Computed values

W2Ta3 [Fmmm], using the W2Mo3 cell parameters by r²SCAN → electronic DOS in a window of about ±0.2 eV centered on the Fermi energy 0.732 states/eV per atom
Li5AgO2S [P4/mmm], uniaxial strain ∥ [100]: +0.75% by MACE-MPA-0 (machine-learned potential) → V/N 14.0 Å³ per atom
Al2PAs [P3m1], +3.6% shear, axes [1-100] and [0001] by mBJ (remark: doubtful) → average electron effective mass 0.35 mₑ
CdHgZn2S4 [P3m1] by PET-OMAD-S (machine-learned potential) → second-order elastic constant C44 19.83 GPa